DFT results

N1 Sr6 Zn2 (P2_1/c), (001) face, top layer a half-occupied layer of Zn, then Sr by DFT-r2SCAN -> surface energy 0.60 J/m2
Cu6As4S9 (P1), As on S's site, site 1a at 0.25 0.49 1.01 by r²SCAN with HSE06 band edges -> transition level above valence band (0/-1) 0.04 eV, transition level below conduction band (0/-1) 1.07 eV
2H-tungsten disulphide, (H_i + Mo_W) complex by DFT-r2SCAN -> transition level above valence band (+1/0) 0.62 eV, transition level above valence band (0/-1) 0.86 eV
As2 Mn2 Sr1 (I4/mmm), (103) face, top layer Mn, then As by DFT-r2SCAN -> tensile surface stress averaged over directions 1.0 N/m
calcite-type aluminum orthoborate, (01-12) face, top layer a half-occupied layer of BO, then O by DFT-r2SCAN -> filled surface states above valence top 0.78 eV, empty surface states below conduction bottom 0.33 eV, tensile surface stress averaged over directions 2.2 N/m
laurionite-type lead iodide hydroxide, C_O center by DFT-HSE06 (remark: further charges may be stable) -> transition level above valence band (+1/0) 1.79 eV, transition level below conduction band (+1/0) 1.90 eV, transition level above valence band (0/-2) 2.05 eV, transition level below conduction band (0/-2) 1.63 eV
diamond cubic silicon, (Sn_Si + Bi_Si) complex by DFT-HSE06 -> binding energy (positive if they attract) (Fermi level at the valence band's top) 0.00 eV, binding energy (positive if they attract) (Fermi level at mid-gap) 0.00 eV, binding energy (positive if they attract) (Fermi level at the conduction band's bottom) -0.04 eV, binding energy (positive if they attract) (between neutral defects) -0.04 eV
Ag2 Au1 Y3 (P4/mmm), (103) face, top layer Ag2 Au1 Y3, then Ag2 Au1 Y3 by DFT-r2SCAN -> outer atoms move out from slab middle (Y) 0.01 Å, outer atoms move out from slab middle (Au) -0.36 Å
Hg1 S2 Zn1 (P-4m2), S_i center by r²SCAN with HSE06 band edges -> unpaired electrons (charge +1) 1, unpaired electrons (charge 0) 0.00
Ge1 P3 Rb5 (Pnma), (100) face, top layer Rb, then Rb and P, from the bulk band edges by r²SCAN+rVV10 -> electron affinity 1.48 eV
La2 Mo1 O5 (I4/m), (211) face, top layer 4 O, then MoO by r²SCAN+U -> moment within spheres of topmost atoms (Mo) 0.39 μB
Bi2Se3 (C2/m), Se vacancy, site 4i at 0.43 0 0.14 by DD-RSH-CAM (remark: further charges may be stable) -> transition level above valence band (+2/+1) 0.80 eV, transition level below conduction band (+2/+1) 0.00 eV, transition level above valence band (+1/0) 0.80 eV, transition level below conduction band (+1/0) 0.00 eV
O1 P1 Y1 Zn1 (R-3m), single Y ↔ Zn site swap, charge: 0 by DFT-r2SCAN -> energy to exchange two nearby atoms 4.77 eV
Ca1 Co3 O14 P4 (P2_1/c), (100) face, top layer O (out of PO), then a half-occupied layer of Ca, P (out of PO) and O by r²SCAN+U -> surface energy 0.75 J/m2
gallium monoxide (GaO) (P4_12_12), N_O center by r²SCAN with HSE06 band edges (remark: further charges may be stable) -> unpaired electrons (charge 0) 1, unpaired electrons (charge -1) 0.00
neptunium triiodide (NpI3) (Cmcm), (010) face, top layer I, then 2 I, from the bulk band edges by r²SCAN+rVV10 -> ionization potential 5.66 eV